formula; space group; case; functional; result
FeRh2In; P4/mmm; -4.5% uniaxial strain along [100], other dimensions held; DFT-r2SCAN; lowest ω_opt(Γ) (< 0 if imaginary) 145.0 cm⁻¹
Zr2AuC; P63/mmc; -; DFT-PBEsol; "lowest ω_opt(Γ) (< 0 if imaginary) 46.69 cm⁻¹; phonon contribution to the basal-plane electrical resistivity at 300 K 39.67 μΩ-cm; c-axis ρ_e-ph at 300 K 74.97 μΩ-cm; electron-phonon coupling parameter 0.730; electronic MFP λ_e (T = 300 K) 2.542 nm"
Cs2Sr2PBi; P4mm; -1.5% biaxial strain in the (100) plane; DFT-r2SCAN; "lowest ω_opt(Γ) (< 0 if imaginary) 24.81 cm⁻¹; direction-averaged optical dielectric constant 5.752; long-wavelength refractive index n_∞ averaged over polarisation directions 2.398"
AsP5; Cm; -; r2SCAN+D3(BJ); "lowest ω_opt(Γ) (< 0 if imaginary) 88.07 cm⁻¹; directionally averaged lattice thermal conductivity κ_L at 300 K 22.08 W/m-K; average lattice thermal conductivity of the isotopically pure crystal at 300 K 22.08 W/m-K"
Ca4ZnO5; I4; +5.4% shear strain between [001] and [110]; DFT-HSE06; lowest ω_opt(Γ) (< 0 if imaginary) 96.03 cm⁻¹
In2B2P3Sb; R3m; -; PET-MAD-S 1.6 (machine-learned potential); lowest ω_opt(Γ) (< 0 if imaginary) 39.67 cm⁻¹
BiGa3S2Te4; R3m; -; r2SCAN+D3(BJ); lowest ω_opt(Γ) (< 0 if imaginary) -77.72 cm⁻¹
InGaAlSb3; Pmm2; -; DFT-r2SCAN; "lowest ω_opt(Γ) (< 0 if imaginary) 38.02 cm⁻¹; directionally averaged lattice thermal conductivity κ_L at 300 K 15.43 W/m-K; average lattice thermal conductivity of the isotopically pure crystal at 300 K 15.56 W/m-K"
tungsten dichloride dioxide; Pmc21; -; r2SCAN+rVV10; lowest ω_opt(Γ) (< 0 if imaginary) 51.59 cm⁻¹
MgCu2SiTe4; I-42m; -; optB88-vdW; lowest ω_opt(Γ) (< 0 if imaginary) 47.28 cm⁻¹
Ti3C; Immm; -; MACE-MPA-0 (machine-learned potential); lowest ω_opt(Γ) (< 0 if imaginary) 136.5 cm⁻¹
BaAgZn2Ga; Imm2; at 2 GPa; DFT-r2SCAN; lowest ω_opt(Γ) (< 0 if imaginary) 42.01 cm⁻¹